DFT results

Task: estimate the PBEsol result for BaGdSi4 (Immm).
Answer: longest distance from Gd to its first shell of neighbours 3.101 Å

Task: estimate the MACE-MPA-0 (machine-learned potential) result for TiHf2VSi4 (Pmmm).
Answer: lowest optical phonon at the zone centre (negative if imaginary) -99.57 cm⁻¹

Task: estimate the PBEsol result for VWN2 (Pmm2) (remark: without LO-TO splitting).
Answer: highest zone-center phonon frequency 650 cm-1

Q: What does CHGNet 0.3.0 (machine-learned potential) give for CdZnTe2 (P3m1) ((0001) biaxial strain, ε∥ = +1.5%, ε⊥ = 0) (remark: without LO-TO splitting)?
A: The highest zone-center phonon frequency is 126 cm-1.

Task: estimate the PBE+D3(BJ) result for AlB5Sb6 (Amm2).
Answer: formation energy 0.9 eV/atom

Q: What does SevenNet-l3i5 (machine-learned potential) give for MgCdGe2O6 (R3) (under 6 GPa pressure)?
A: The volume is 11 Å³/atom.

Q: What does GW (G₀W₀@PBE) give for Si2CO6 (C2) (uniaxial strain ε = +1.2% along [010])?
A: The calculated band gap is 9.3 eV.

Q: What does SCAN give for Pt2Al3 (P-3m1)?
A: The calculated band gap is 0.0 eV.

Q: What does PET-OMat-S (machine-learned potential) give for ZrVC2 (P4/mmm) (remark: without LO-TO splitting)?
A: The highest zone-center phonon frequency is 698 cm-1.

Task: estimate the PET-OMat-S (machine-learned potential) result for Ga3AlO6 (Cm) (-1.5% (001) biaxial strain).
Answer: energy relative to the unstrained cell 4.743 meV/atom and mean in-plane stress, positive in tension -4.767 GPa

Q: What does LDA give for Co2NiAl (Pmmm) (on the lattice of Co2PtAl)?
A: The density of states within about 0.2 eV of the Fermi level is 1.489 states/eV per atom, the mean Fermi velocity is 1.823 10⁵ m/s, the spin polarisation near the Fermi level is -72.05 % and the largest spin moment on one atom is 1.163 μB.

Q: What does PBEsol give for CdCuAl4O8 (F-43m)?
A: The calculated band gap is 0.0 eV.